Simulation summary

BaSr3Zr4O12 in P-42m
functional: r²SCAN
mean electron mass: 0.67 electron masses

C2H12N12O4 in C2/c, at 2 GPa
functional: TASK
mean electron mass: 7.46 electron masses

C8H7BrO2 in P-1
functional: r2SCAN+D3(BJ)
remark: doubtful
mean electron mass: 6.17 electron masses

CsNaI2O6 in Pm
functional: r²SCAN
mean electron mass: 0.62 electron masses

Zn4O3S in I-42m
functional: HSE06
mean electron mass: 0.21 electron masses

Zn4Mg3Se3Te4 in R3m
functional: GGA-PBEsol
mean electron mass: 0.11 electron masses

Cu2ZnGeS2Se2 in P1
functional: r²SCAN
mean electron mass: 0.12 electron masses

Ba2Bi2O5 in Ima2
functional: GGA-PBEsol
mean electron mass: 0.65 electron masses

Pb5CdSn2S8 in Cm
functional: GGA-PBEsol
remark: doubtful: the gap is so narrow that the bands may be inverted
mean electron mass: 0.19 electron masses

Rb2TlCl5 in I4mm
functional: AM05
mean electron mass: 0.65 electron masses

Ba6Au3Sb2As in C2/m, C2/m order
functional: r²SCAN
mean electron mass: 0.18 electron masses

Ge4Se3Te in Pm, +0.8% uniaxial strain along [010]
functional: rev-vdW-DF2
mean electron mass: 0.23 electron masses

CsCrTe2 in R3m, +1% biaxial strain in the (0001) plane, other dimensions held
functional: r²SCAN
mean electron mass: 0.35 electron masses

CaPO3 in R-3
functional: r²SCAN
mean electron mass: 0.44 electron masses

HfSn2PtS8 in P2/m, on the lattice of HfSn2PtSe8
functional: rev-vdW-DF2
remark: doubtful
mean electron mass: 0.84 electron masses

ScBN2 in Pmma
functional: rev-vdW-DF2
mean electron mass: 0.31 electron masses

HgO in P3221, +1% uniaxial strain along [11-20]
functional: LDA
mean electron mass: 1.99 electron masses

urea (CH4N2O), at 2 GPa
functional: r2SCAN+D3(BJ)
mean electron mass: 0.76 electron masses

β-GaS in P63/mmc, +2.25% shear strain between [11-20] and [1-100]
functional: rev-vdW-DF2
remark: doubtful
mean electron mass: 0.40 electron masses

PbFCl-type LaSF, +1% biaxial strain in the (001) plane, other dimensions held
functional: mBJ
mean electron mass: 0.98 electron masses

BaLa2Nb2O9 in I4/mmm, +1% uniaxial strain along [100], other dimensions held
functional: r²SCAN
mean electron mass: 0.46 electron masses

CO2 in Pbcn, at 1.5 GPa
functional: HSE06+D3
mean electron mass: 0.71 electron masses

KLiSn4Br10 in I422, on the lattice of KLiSn4I10
functional: r²SCAN
remark: doubtful
mean electron mass: 0.53 electron masses

Zn2In2N2SO in Pm
functional: r²SCAN
mean electron mass: 0.07 electron masses

Ga2Al4P3Sb3 in P-4m2, -1.2% biaxial strain in the (001) plane
functional: HSE12s
remark: doubtful
mean electron mass: 0.27 electron masses

CuCNS in P63mc, +2.25% shear strain between [0001] and [11-20]
functional: GGA-PBEsol
mean electron mass: 0.77 electron masses

ZrGeO4 in I41/amd
functional: GGA-PBEsol
mean electron mass: 0.57 electron masses

SnAl2O4 in Cmcm
functional: PBEsol+D3
mean electron mass: 0.54 electron masses

IrAuS4 in P2/m
functional: GGA-PBEsol
mean electron mass: 0.40 electron masses

C10H4I2N4S4 in P21/c
functional: TM
mean electron mass: 1.34 electron masses

TlInF2 in Amm2
functional: LDA
mean electron mass: 0.37 electron masses

BaSrO4 in C2/m, at 12 GPa
functional: rSCAN
mean electron mass: 0.55 electron masses